Calculations on Fe substituting for Co in CuCoSnS4 (#74) (1 out of 4) with HSE06 yield a calculated widest gap near the Fermi level of 1.223 eV, a calculated gap between filled and empty levels of 1.223 eV, a net spin moment of the cell of 1 μB and a largest spin moment on one atom of 1.269 μB.